Simulation summary

La2PdAl3 (space group R-3m) | DFT-r2SCAN | 400–700 nm absorption cross section per volume of a sphere in water in the small-particle limit: 16 μm²/μm³ | 700–1350 nm absorption cross section per volume of a sphere in water in the small-particle limit: 3.9 μm²/μm³
LiScPtAl (space group F-43m) | DFT-r2SCAN | 400–700 nm absorption cross section per volume of a sphere in water in the small-particle limit: 8.8 μm²/μm³ | 700–1350 nm absorption cross section per volume of a sphere in water in the small-particle limit: 12 μm²/μm³